First-principles data

crystal & symmetry & functional & result \\
\hline
BaNi2Zn & Pmma & r2SCAN & g(E$_{F}$) 0.61 per eV per atom \\
YScCu$_{2}$As$_{4}$ & P4mm & r2SCAN & reflectivity at 450 nm 45 %; reflectivity at 550 nm 47 %; reflectivity at 633 nm 50 %; reflectivity at 650 nm 51 % \\
CoPdPtAu & P4mm & r2SCAN & plasma frequency 5.05 eV; root-mean-square Fermi velocity 5.30 ×10⁵ m/s; product of electrical resistivity ρ and carrier mean free path λ 11.0 ×10⁻¹⁶ Ω m²; min. plasma freq. 3.28 eV; largest intraband plasma frequency 5.73 eV; ρλ along the most favorable axis 8.54 ×10⁻¹⁶ Ω m² \\
Ce$_{2}$BiSbSe$_{2}$ & P-4m2 & HSE06 & calculated E$_{g}$ 0.00 eV \\
SrLaCuTe$_{3}$ & Pnma & r2SCAN+rVV10 shifted to the HSE06 gap & refractive index extrapolated to infinite wavelength 2.82; high-frequency dielectric constant 7.94; refractive index n (λ = 589 nm) 3.28; long-wavelength refractive-index anisotropy 0.057; birefringence at a wavelength of 589 nm 0.058; E$_{onset}$ (direct absorption, α = 1/μm) 1.88 eV \\
CaMg$_{2}$Bi$_{2}$ & P-3m1 & r2SCAN+rVV10 shifted to the HSE06 gap & refractive index at 589 nm (E ⊥ c) 4.18; refractive index along the c axis at 589 nm 4.34 \\
CoAuTe$_{4}$ & C2/m & r2SCAN+rVV10 & avg. Bader vol. (Co) 12.4 Å³; avg. Bader vol. (Au) 22.9 Å³; avg. Bader vol. (Te) 27.8 Å³ \\
huntite-type neodymium ferroborate & - & r2SCAN+U & largest local spin moment inside an atomic sphere, neglecting 4f moments 4.03 μB \\
Ca4Bi2N & I4/mmm & r2SCAN+rVV10 & d$_{NN}$(Ca–N) 2.40 angstrom; d$_{NN}$(Ca–Bi) 3.26 angstrom \\
Sr$_{2}$RuH$_{6}$ & Fm-3m & HSE06 & calculated E$_{g}$ 3.64 eV \\
Mg$_{6}$HgCd$_{2}$ & P-62m & r2SCAN & color coordinate L* 94; a* coordinate in CIELAB color space 0.00; CIELAB yellow-blue coordinate b* 0.00; CIELAB chroma C* 0.00 \\
C$_{13}$H$_{19}$N$_{3}$O$_{5}$ & P2$_{1}$ & r2SCAN+rVV10 & d$_{NN}$(H–O) 0.98 angstrom; d$_{NN}$(H–N) 1.01 angstrom; d$_{NN}$(C–H) 1.08 angstrom; d$_{NN}$(C–O) 1.23 angstrom; d$_{NN}$(C–N) 1.33 angstrom; nearest-neighbour C–C distance 1.38 angstrom \\
Fr$_{2}$PaOCl$_{5}$ & I4mm & r2SCAN+rVV10 shifted to the HSE06 gap & refractive index extrapolated to infinite wavelength 1.71; high-frequency dielectric constant 2.93; refractive index n (λ = 589 nm) 1.74; long-wavelength refractive-index anisotropy 0.013; birefringence at a wavelength of 589 nm 0.011; constringence 43 \\
CsBiCuBr$_{5}$ & C2/c & r2SCAN+rVV10 & E$_{form}$ -0.99 eV per atom \\
Mn2CrNpO8 & Cmm2 & r2SCAN+U & m$_{h}$* along b 1.7 m_e; m$_{h}$* (∥ a) 7.1 m_e \\
Ti$_{3}$NiPd$_{2}$ & Cmmm & r2SCAN & d$_{NN}$(Ti–Ni) 2.62 angstrom; d$_{NN}$(Ti–Pd) 2.69 angstrom \\